Calculated properties

| Compound | Space group | System | Theory | Remark | Result |
|---|---|---|---|---|---|
| ZrO2 (zirconium dioxide) | No. 14 | vacancy-mediated fluorine diffusion on the oxygen sublattice, monoclinic, +1 charge state | hybrid DFT (HSE06) | - | (1 0 0) in-plane migration barrier 2.69 eV; peak energy of the highest guest-atom jump 2.16 eV |
| BCu2GaS4 | No. 82 | fluorine dopant on a sulfur site (FS), growth conditions giving the lowest defect formation energy | r2SCAN with HSE06 band edges | further charges may be stable | defect formation enthalpy with the Fermi energy at midgap 2.00 eV |